compound & system & method & remark & result \\
\hline
interstitial carbon (C) at the coincident interface between N-terminated wurtzite AlN(000-1) and Al$_3$Sc(111) & one impurity atom per 1.16 nm², near-coincidence match of 4:13 surface cells, in-plane rotation 13.9°, misfit accommodated by straining AlN 3.2% and 3.2% & r2SCAN meta-GGA & this method missed its lab check; an idealized interface, with no sites tried inside the AlN; the conductor would break within itself first; the fracture surfaces are metastable; includes a transfer of charge that parted faces wouldn't have & Rice-Wang change in work of separation per solute atom, solute on the AlN fracture surface (negative if embrittling) -0.71 eV; change in interfacial work of separation ΔW$_{sep}$ per area, solute on the AlN side after fracture -0.10 J/m2 \\
bare Co(0001) & C atom (in C2H5Zn; bonded to 3 H and C) of the adsorbed product of the step ZnEt2 → ZnEt* + Et*, coverage 1.19 per nm² & r2SCAN on r2SCAN+rVV10 geometries & the product may have lower forms & initial-state Bader charge of C (no core hole) 0.03 e \\